Simulation summary

rhodium diselenide [Pnnm]; r²SCAN; ΔEf -0.45 eV per atom
Na2ZrBr6 [R-3]; r2SCAN+rVV10; ΔEf -1.69 eV per atom